Within r2SCAN meta-GGA, Ba3IrO6 (Fm-3m, cubic) is found to have a Bader volume averaged over Ba sites of 24.2 Å3, a Bader volume averaged over Ir sites of 10.2 Å3 and a Bader volume averaged over O sites of 14.6 Å3.
Within r2SCAN meta-GGA, HfPdCu (P4/nmm, tetragonal) is found to have a Bader volume averaged over Hf sites of 13.3 Å3, a Bader volume averaged over Pd sites of 19.0 Å3 and a Bader volume averaged over Cu sites of 15.7 Å3.
Sr3LaPt2 (C2/m) was studied in r2SCAN meta-GGA, where its Bader volume averaged over Sr sites equals 29.7 Å3, its Bader volume averaged over La sites equals 27.0 Å3 and its Bader volume averaged over Pt sites equals 50.5 Å3.
Within r2SCAN meta-GGA, MgNiRh2C (P4/mmm, tetragonal) is found to have a Bader volume averaged over Mg sites of 5.4 Å3, a Bader volume averaged over Ni sites of 12.3 Å3, a Bader volume averaged over Rh sites of 18.2 Å3 and a Bader volume averaged over C sites of 7.5 Å3.
Nb5PdAu4 (P4/mmm) was studied in r2SCAN meta-GGA, where its Bader volume averaged over Nb sites equals 14.6 Å3, its Bader volume averaged over Pd sites equals 18.2 Å3 and its Bader volume averaged over Au sites equals 20.0 Å3.
Within r2SCAN meta-GGA, BaNiGa3 (I4mm, tetragonal) is found to have a Bader volume averaged over Ba sites of 24.7 Å3, a Bader volume averaged over Ni sites of 17.9 Å3 and a Bader volume averaged over Ga sites of 20.3 Å3.
Rb2BaPu3O12 (P-1, triclinic) was studied in r2SCAN+U, where its Bader volume averaged over Rb sites equals 28.3 Å3, its Bader volume averaged over Ba sites equals 23.3 Å3, its Bader volume averaged over Pu sites equals 13.5 Å3 and its Bader volume averaged over O sites equals 16.3 Å3.
BaSn2Cl6 (C2/m, monoclinic) was studied in r2SCAN+rVV10, where its Bader volume averaged over Ba sites equals 26.9 Å3, its Bader volume averaged over Sn sites equals 26.1 Å3 and its Bader volume averaged over Cl sites equals 30.9 Å3.